Computed values

formula  symmetry  case  theory  remark  result
MgHg2S3  Imm2, orthorhombic  self-trapped hole  r²SCAN+rVV10  no self-trapped carrier was found  self-trapping energy 0.00 eV
CsSm(CO3)2  C2/c, monoclinic  self-trapped hole  r2SCAN meta-GGA  -  self-trapping energy 0.92 eV; level position above the VBM 2.38 eV; distortion energy E_dist 1.46 eV
Hg2BeTe3  Cmc21, orthorhombic  self-trapped hole  r²SCAN+rVV10  no self-trapped carrier was found  self-trapping energy 0.00 eV
SrHfSi3O9  P-6c2  self-trapped electron  r2SCAN meta-GGA  -  self-trapping energy 0.17 eV; level position below the CBM 1.56 eV; distortion energy E_dist 1.39 eV; hopping energy barrier E_hop 0.17 eV
Cd4ZnTe5  R3m  self-trapped hole  r²SCAN+rVV10  no self-trapped carrier was found  self-trapping energy 0.00 eV
double perovskite Ca3TeO6  -  self-trapped electron  r2SCAN meta-GGA  -  self-trapping energy 1.00 eV; level position below the CBM 2.60 eV; distortion energy E_dist 1.60 eV; hopping energy barrier E_hop 0.58 eV
Zr5Ti7O24  Pc, monoclinic  self-trapped electron  r2SCAN meta-GGA  -  self-trapping energy 0.54 eV; level position below the CBM 1.31 eV; distortion energy E_dist 0.77 eV; hopping energy barrier E_hop 0.24 eV
Cd3BeTe4  P-43m, cubic  self-trapped electron  r²SCAN+rVV10  no self-trapped carrier was found  self-trapping energy 0.00 eV
Ga4AlSb5  R3m  self-trapped electron  r²SCAN+rVV10  no self-trapped carrier was found  self-trapping energy 0.00 eV
SrMoN3  P1, triclinic  self-trapped electron  r2SCAN meta-GGA  no self-trapped carrier was found  self-trapping energy 0.00 eV
Dy2OS2  P21/c, monoclinic  self-trapped electron  r2SCAN meta-GGA  -  self-trapping energy 0.11 eV; level position below the CBM 0.65 eV; distortion energy E_dist 0.54 eV
KScO2  R-3m, rhombohedral  self-trapped hole  r2SCAN meta-GGA  -  self-trapping energy 0.43 eV; level position above the VBM 1.46 eV; distortion energy E_dist 1.03 eV